DFT results

- NiIrY<sub>2</sub> in Amm2, no. 38, (0 1 0) facet, film thickness 7.7 Å: MGGAC density of states within about 0.2 eV of the Fermi energy 0.567 states/eV per atom
- SnPd<sub>2</sub>La<sub>2</sub>, (100) thin film, ~12 Å thick, indexed on the ordered crystal's axes, outermost La replaced by Lu: rev-vdW-DF2 density of states within about 0.2 eV of the Fermi energy 0.459 states/eV per atom
- Cd<sub>3</sub>S<sub>2</sub>Te in P6<sub>3</sub>mc, no. 186, (10-10) facet, film thickness 11.1 Å: hybrid DFT (HSE06) EA 4.06 eV
- WCrB<sub>8</sub> in Pmmm, no. 47: WC density of states within about 0.4 eV of the Fermi energy 0.132 states/eV per atom
- PtVB in Cmcm, no. 63: DFT (r2SCAN) density of states within about 0.2 eV of the Fermi energy 0.565 states/eV per atom
- Mg5Al9 in R-3m, neutral Al-on-Mg antisite (16-fold site), 56-atom cell, Mg-rich: PET-OMat-S (machine-learned potential) E<sub>f</sub> 0.43 eV
- MnTlCs<sub>2</sub>Cl<sub>6</sub>, (110) thin film, ~8 Å thick, indexed on the ordered crystal's axes, outermost Cl replaced by F: hybrid DFT (HSE06) total magnetic moment per atom 0.40 Bohr magnetons per atom
- CrW<sub>5</sub>N<sub>6</sub> in P3m1, no. 156: SOGGA11 density of states within about 0.4 eV of the Fermi energy 0.650 states/eV per atom, spin polarisation in the vicinity of the Fermi level 4.87 %, maximum local spin moment 1.687 μ_B
- Ga<sub>3</sub>PdSc<sub>2</sub> in P6<sub>3</sub>/mmc, no. 194, (10-10) facet, film thickness 13.7 Å: r²SCAN+SOC E<sub>vac</sub> − E<sub>F</sub> 3.52 eV
- Cu<sub>2</sub>PtCo<sub>2</sub> in Immm, no. 71, (1 1 0) facet, film thickness 6.3 Å: DFT (PBEsol) E<sub>vac</sub> − E<sub>F</sub> 5.20 eV
- Ag<sub>3</sub>Au<sub>2</sub>La<sub>3</sub> in P-62m, no. 189: DFT (PBEsol) average volume per atom 24.5 Å3/atom
- Mn<sub>5</sub>Si in P-62m, no. 189: hybrid DFT (HSE06) density of states within about 0.4 eV of the Fermi energy 0.451 states/eV per atom
- TcCl3 in R-3m, Se substituting for Cl (site 2 of 3), 1 in 18: DFT (PBEsol) total spin magnetic moment of the cell 1 μ_B, maximum local spin moment 0.248 μ_B
- WNbS<sub>2</sub>Te<sub>2</sub> in Cm, no. 8, two-dimensional (2D) nanosheet, 1-layer: PET-OMat-S (machine-learned potential) (remark: doubtful: it includes the strain energy of another functional's geometry) enthalpy of formation -0.61 eV atom⁻¹
- ordered Zr<sub>0.75</sub>Ti<sub>0.25</sub>As in P3m1, no. 156, neutral missing Zr atom (site 3 of 3), 32-atom cell, μ<sub>i</sub> = μ<sub>i</sub>(pure element): DFT (r2SCAN) E<sub>f</sub> 3.06 eV
- Nb<sub>4</sub>B<sub>2</sub>SnS in P-6m2, no. 187: HISS (remark: doubtful: the average over energy may be far from the value at the Fermi level itself, and can even change the other way) density of states within about 0.4 eV of the Fermi energy 0.294 states/eV per atom